Task: estimate the optB88-vdW//rev-vdW-DF2 result for the reaction Ru(cymene)(chd)(g) + 5 H2(g) → Ru(s) + 8 C2H4(g) (chd: 1,3-cyclohexadiene, cymene: p-cymene) (remark: this method missed its lab check, putting depositions too far uphill).
Answer: electronic contribution to the reaction energy 2.69 eV, reaction free energy at 200 °C with each gas at 1 bar 0.43 eV, reaction free energy at 300 °C with each gas at 1 bar -0.12 eV and reaction free energy at 400 °C with each gas at 1 bar -0.64 eV

Task: estimate the optB88-vdW//rev-vdW-DF2 result for the reaction Mo(N(CH3)2)4(g) + 8/3 NH3(g) → Mo(s) + 10/3 N2(g) + 8 CH4(g) (remark: this method missed its lab check, putting depositions too far uphill).
Answer: electronic contribution to the reaction energy -3.68 eV, reaction free energy at 200 °C with each gas at 1 bar -9.40 eV, reaction free energy at 300 °C with each gas at 1 bar -10.44 eV and reaction free energy at 400 °C with each gas at 1 bar -11.47 eV

Task: estimate the RPBE//rev-vdW-DF2 result for the reaction 3 Rh(CH2CHCH2)3(g) + 2 Si2H6(g) → Rh3Si4(s) + 9 CH3CHCH2(g) + 3/2 H2(g) (remark: this method missed its lab check, putting depositions too far uphill).
Answer: electronic contribution to the reaction energy -12.22 eV, reaction free energy at 200 °C with each gas at 1 bar -16.11 eV, reaction free energy at 300 °C with each gas at 1 bar -17.01 eV and reaction free energy at 400 °C with each gas at 1 bar -17.88 eV

Task: estimate the rev-vdW-DF2 result for the reaction Ir(EtCp)(cod)(g) + 81/2 O3(g) → Ir(s) + 15 CO2(g) + 81/2 O2(g) + 21/2 H2O(g) (cod: 1,5-cyclooctadiene) (remark: this method missed its lab check, putting depositions too far uphill).
Answer: electronic contribution to the reaction energy -137.03 eV, reaction free energy at 200 °C with each gas at 1 bar -153.62 eV, reaction free energy at 300 °C with each gas at 1 bar -157.22 eV and reaction free energy at 400 °C with each gas at 1 bar -160.72 eV